crystal  symmetry  system  functional  net magnetic moment [μB/atom]
Mg7Ti  P-6m2  +1.5% biaxial strain in the (0001) plane  PBE  0.2
Cr<sub>2</sub>V<sub>3</sub>C  No. 213  -  PBE  0.0